Simulation summary

Cs₂K₂Na₄TeSe₃ [Pm, monoclinic]
functional: HSE06
energy of formation: -1.17 eV per atom

W₂SSeTe₂ [P3m1, trigonal], neutral v(S) defect, 24-site supercell, all Δμ = 0 relative to the elemental phases
functional: HSE06
remark: doubtful: it includes the strain energy of another functional's geometry
defect formation energy: 3.96 eV

Mg₂Sc₂Ag₃Zn [P4̄m2, tetragonal], Cd(Mg) defect, Cd doping level: 25%
functional: r2SCAN
lattice constant a: 4.715 Å
lattice constant c: 6.681 Å
mean distance from the doped site to its 8 nearest neighbours: 2.934 Å
change in volume per atom: -0.012 %

PdSi (palladium monosilicide) [P4/nmm, tetragonal]
functional: TM
density of states within about 0.4 eV of the Fermi level: 0.271 states/eV per atom

Ca₆FeN₅ [P6₃/mcm, hexagonal], neutral Fᵢ defect, 24-site supercell, all Δμ = 0 relative to the elemental phases
functional: r²SCAN+rVV10
defect formation energy: -4.53 eV

Hf₄TaSe₁₀ [P1̄, triclinic]
functional: r²SCAN+SOC
density of states within about 0.4 eV of the Fermi level: 0.266 states/eV per atom

CrAu₆In [P4/mmm, tetragonal], Co(Cr) defect, 1/4 substitution
functional: SevenNet-0 (machine-learned potential)
remark: not the ground state
substitution energy: 0.52 eV

SrHfO₃ (strontium hafnium oxide) [R3̄c, rhombohedral], neutral v(Sr) defect, 30 atoms/cell
functional: r2SCAN
remark: doubtful: the cell's symmetry or starting geometry may have kept it from a lower structure
largest spin moment on one atom: 0.356 μB